Formula & Space group & Functional & Shear modulus G [GPa] & Modulus of elasticity in tension [GPa] & Poisson's ratio σ & Density [g/cc] & Modulus of hydrostatic compression [GPa] & Universal elastic anisotropy index & measured \\
\hline
Gd3Ni13B2 & P6/mmm & r²SCAN & 79.9 & 207 & 0.29 & 9.17 & 167 & 0.04 & - \\
orthorhombic BaSr$_{2}$Pd$_{2}$ & Cmc2$_{1}$ & r²SCAN+rVV10 & 10.4 & 27.5 & 0.33 & 5.18 & 26.3 & 2.0 & - \\
Mg3(PO4)2·8H2O & C2/m & r²SCAN+rVV10 & 33.4 & 82.4 & 0.24 & 2.33 & 47.2 & 0.97 & density = 2.195 g/cm³ (bobierrite) \\
CoU2S5 & C2/c & r²SCAN & 34.8 & 90.7 & 0.30 & 7.31 & 74.5 & 0.99 & - \\
tetragonal BaMgSi & P4/nmm & r²SCAN & 25.5 & 62.0 & 0.21 & 3.70 & 35.9 & 0.57 & density = 3.81 g/cm³ (anti-PbFCl type, directly measured density) \\
elpasolite Cs$_{2}$NaLuCl$_{6}$ & - & r²SCAN+rVV10 & 15.0 & 37.6 & 0.25 & 3.83 & 25.3 & 0.29 & - \\
tetragonal SrCaMnTiO$_{6}$ & P4mm & r²SCAN+U & 116 & 288 & 0.24 & 4.84 & 183 & 0.02 & - \\
orthorhombic La$_{2}$OTe$_{2}$ & Ibam & r²SCAN+rVV10 & 25.5 & 67.6 & 0.32 & 6.50 & 63.0 & 0.86 & - \\
tetragonal Sc$_{2}$Au$_{2}$Sn & P4/mbm & r²SCAN & 45.2 & 119 & 0.31 & 9.83 & 105 & 0.29 & - \\
tetragonal Mg$_{7}$NiO$_{8}$ & P4/mmm & r²SCAN+U & 132 & 315 & 0.19 & 3.99 & 171 & 0.09 & - \\
tetragonal SrCa$_{3}$Ga$_{4}$ & P4/mmm & r²SCAN & 26.1 & 64.2 & 0.23 & 3.96 & 39.6 & 1.2 & - \\
Ba6PdSe5 & C2/m & r²SCAN+rVV10 & 22.3 & 56.2 & 0.26 & 5.14 & 38.9 & 1.1 & - \\